r²SCAN+D3(BJ)-ATM gives C₆Cl₂N₂S₄ (P2₁/c, No. 14) (remark: doubtful: it includes the strain energy of another functional's geometry) an energy of formation of 0.1 eV/atom.
PBEsol predicts that HgO (F-43m, No. 216) has an energy of formation of -0.2 eV/atom. When HgO (Pnma) is measured, the formation enthalpy is -21.5 kcal/mol, or -0.466 eV/atom (calorimetry).
MACE-MPA-0 (machine-learned potential) gives ordered Zn₀.₂₅Mg₀.₇₅S (P-43m, No. 215) an energy of formation of -1.1 eV/atom.
PET-MAD-S 1.6+D3(BJ) (machine-learned potential) gives C₁₆H₂₂Br₆F₂As₂Sn (P-1, No. 2) an energy of formation of -0.3 eV/atom.
LDA predicts that NiCoB₂ (Amm2, No. 38) (remark: doubtful: it includes the strain energy of another functional's geometry) has an energy of formation of -0.4 eV/atom.
RPA@r²SCAN gives Mn₂HfP₂ (I4/mmm, No. 139) (remark: doubtful: it includes the strain energy of another functional's geometry) an energy of formation of -0.7 eV/atom.
MACE-MPA-0 (machine-learned potential) predicts that Cu₅Al (P2/m, No. 10) has an energy of formation of -0.1 eV/atom.
MACE-MPA-0 (machine-learned potential) predicts that VNa₃Se₄ (Immm, No. 71) has an energy of formation of -0.8 eV/atom.
HSE06 predicts that Mg2Cd3SeTe4 (I4mm) (remark: doubtful: it includes the strain energy of another functional's geometry) has an energy of formation of -0.6 eV/atom.
MACE-MPA-0 (machine-learned potential) gives Ir₂TiB₄ (Immm, No. 71) (remark: doubtful: it relaxed to a cell whose proportions differ from the given one's by over 8%) an energy of formation of -0.4 eV/atom.
r²SCAN gives CoNiGe2Si2 (R3m) an energy of formation of -0.2 eV/atom.
BEEF-vdW gives SnAl₄Pt (P4/mmm, No. 123) an energy of formation of -0.3 eV/atom.
r²SCAN gives BaAl2TiO6 (P4/mmm) an energy of formation of -2.9 eV/atom.
MACE-MPA-0 (machine-learned potential) gives TbNaO₂ (I4₁/amd, No. 141) an energy of formation of -2.9 eV/atom.
BEEF-vdW predicts that Hf3Co4Ge4 (Immm) has an energy of formation of -0.5 eV/atom.
PET-MAD-S 1.6 (machine-learned potential) gives ordered Hf₀.₅Zr₀.₅C (P4/mmm, No. 123) an energy of formation of -1.1 eV/atom.
LDA predicts that GaZn₃Au₄Ba₂ (P-4m2, No. 115) (remark: doubtful: it includes the strain energy of another functional's geometry) has an energy of formation of -0.5 eV/atom.
r²SCAN gives Zn₃Hg₂MgTe₆ (P3m1, No. 156) an energy of formation of -0.5 eV/atom.
HSE06 gives In₃YLa₂Se₆ (C2/m, No. 12) (remark: doubtful: it includes the strain energy of another functional's geometry) an energy of formation of -1.5 eV/atom.
LDA predicts that HfHg₃Se₂Br₆ (P2₁/c, No. 14) (remark: doubtful: it includes the strain energy of another functional's geometry) has an energy of formation of -1.0 eV/atom.
PET-OMat-S (machine-learned potential) predicts that Y₂SrS₃ (Immm, No. 71) has an energy of formation of -2.0 eV/atom.
PET-OMAD-S (machine-learned potential) predicts that Mo₆W (C2/m, No. 12) has an energy of formation of 0.0 eV/atom.
MACE-MPA-0 (machine-learned potential) gives CuRuTi (I4mm, No. 107) an energy of formation of -0.3 eV/atom.
PET-OMAD-S (machine-learned potential) predicts that CaLi₂Ge (Fm-3m, No. 225) has an energy of formation of -0.5 eV/atom.
MACE-MPA-0 (machine-learned potential) gives Pt₅CrP (P4/mmm, No. 123) an energy of formation of -0.3 eV/atom.
LDA predicts that Pb₈S₃Se₄Te (P4/mmm, No. 123) (remark: doubtful: it includes the strain energy of another functional's geometry) has an energy of formation of -0.5 eV/atom.
RPA@r²SCAN gives Sr2NiH4 (I4/mmm) an energy of formation of -0.4 eV/atom.
HSE06 predicts that Ni₂GeS₄ (Fd-3m, No. 227) (remark: doubtful: the run may have ended in a false, metastable or unconverged electronic or spin state) has an energy of formation of -0.2 eV/atom.
PBEsol predicts that Ba4Pt (Pm-3m) has an energy of formation of -0.4 eV/atom.
HSE06 gives Mn₄CoFe (P2₁/m, No. 11) (remark: doubtful: it includes the strain energy of another functional's geometry) an energy of formation of 0.2 eV/atom.
r²SCAN gives ZnNiCr₂ (P4/mmm, No. 123) an energy of formation of 0.0 eV/atom.
r²SCAN predicts that Zn₅Pd₂Ba (Immm, No. 71) has an energy of formation of -0.4 eV/atom.